DFT results

Calculations on a Co substitutional on Rh (CoRh) in Mg$_{4}$IrRhSn$_{2}$ in No. 187 (1 in 4) with r²SCAN yield a lattice parameter along the a axis of 4.523 angstrom, a c-axis length of 8.597 angstrom, an average nearest-neighbor distance at the 11-coordinate dopant site of 2.844 angstrom and a volumetric strain based on volume per atom of -0.677 %.
With r²SCAN, we obtain for Ca$_{4}$BiTe$_{2}$I in No. 139 a lattice parameter along the a axis of 6.422 angstrom and a c-axis length of 13.03 angstrom.
With HSE, we obtain for Ca$_{3}$Bi$_{3}$As$_{2}$PS$_{3}$ in No. 8 a lattice parameter along the a axis of 7.138 angstrom, a length of lattice vector b of 12.36 angstrom, a c-axis length of 7.315 angstrom, a mass density of 5.571 g/cc, an average nearest-neighbor distance of 2.784 angstrom and a lattice parameter β (conventional cell) of 109.0 °.
Calculations on Cd substituting for Zn (next to 4 Te) in HgZnSeTe in P-4m2 (1 in 8) with r²SCAN yield a lattice parameter along the a axis of 4.355 angstrom, a c-axis length of 12.30 angstrom, an average nearest-neighbor distance at the 4-coordinate dopant site of 2.793 angstrom and a volumetric strain based on volume per atom of 1.347 %.